harmonic transition-state theory on rev-vdW-DF2 gives AlH3Cl(a) → AlH2Cl(a) + H(a) on the Mo(110) facet (remark: this method missed its lab check on barriers; the program warned about an electronic state; the barrier may be too low, as DFT didn't follow the whole path) a log10 of the backward rate constant in site⁻¹ s⁻¹ at 300 °C and unit coverages of 4.5.